With r2SCAN+rVV10, we obtain for SiMe4 adsorbed on TiN(111), with a full layer of NH in the places of the next N (adsorbed without dissociation, 1.08/nm²) (remark: an idealized termination) a minimum non-bonding H···H separation, adsorbate to surface of 2.10 Å.
With r2SCAN+rVV10, we obtain for atomic H adsorbed on β-Si3N4(0001) with 6.0 F and 6.0 NH per nm² (adsorbate loading of 0.67 per nm²) a minimum non-bonding H···H separation, adsorbate to surface of 2.27 Å.
With r2SCAN+rVV10, we obtain for HCl* on diamond(100)-2×1 with singly H-terminated dimer atoms (adsorbed without dissociation, 0.99/nm²) a minimum non-bonding H···H separation, adsorbate to surface of 2.15 Å and a largest Cl-H bond length change upon adsorption of 0.006 Å.
Calculations on adsorbed HF on 4H-SiC(0001):H with every surface Si site bearing one H (adsorbed without dissociation, 1.02/nm²) with r2SCAN+rVV10 yield a minimum non-bonding H···H separation, adsorbate to surface of 1.73 Å and a largest F-H bond length change upon adsorption of 0.006 Å.